Calculated properties

Calculations on an O vacancy near the interface of GeO2 on Ge(001) (0.4 Å into the amorphous GeO2 from interface 1, at a site bonded to 2 Ge) with DFT-HSE06 (remark: one site in one model; one charge is only metastable; not converged with the cell's size; this method missed its lab check) yield a vertical level above valence band of Ge (charge +2 to +1) of 0.35 eV, a relaxation energy after the vertical transition (charge +2 to +1) of 0.52 eV and a mass-weighted displacement ΔQ between the charge states (+2/+1) of 5.6 amu^½ Å.
With DFT-HSE06, we obtain for a germanium monovacancy near the interface of SiO2 with the (001) face of germanium (3.4 Å into the Ge from interface 1, Ge coordination 4) (remark: one site in one model; not converged with the cell's size; this method missed its lab check) a vertical level above valence band of Ge (charge -1 to -2) of 0.40 eV, a relaxation energy after the vertical transition (charge -1 to -2) of 0.22 eV, a vertical level above valence band of Ge (charge -2 to -1) of 0.04 eV, a relaxation energy after the vertical transition (charge -2 to -1) of 0.14 eV and a mass-weighted displacement ΔQ between the charge states (-1/-2) of 5.8 amu^½ Å.